DFT results

r2SCAN+D3(BJ) run on monoclinic TiSn4Se10 in C2/m, atomically thin sheet, 2 layers finished: computed smallest direct gap = 0.788 eV
DFT-HSE06 run on trigonal In3AlAs2Sb2(11-20) surface in P3m1, 4.4 Å film finished: computed smallest direct gap = 2.251 eV
DFT-HSE06 run on orthorhombic Rb2CuTaSe4(010) surface in Fddd, 13.8 Å film finished: computed smallest direct gap = 2.538 eV
sX-LDA run on monoclinic Ge3Si(110) surface in P2_1/m, 10.1 Å film, hydrogen-capped finished: computed smallest direct gap = 1.635 eV